Calculated properties

With GGA-PBEsol, we obtain for FePd2Ni [I4/mmm] a net spin moment of 1.07 μ_B/atom.

With GGA-PBEsol, we obtain for lead diselenide [Pbcn, No. 60] a mean atomic volume of 29.8 Å^3/atom.

Calculations on Os2Ir [C2/m, No. 12] (at the lattice parameters of Fe2Ir) with LDA yield a calculated band gap E_g of 0.00 eV.

Calculations on RuI3 [P63/mcm] with LDA yield a mean atomic volume of 29.9 Å^3/atom.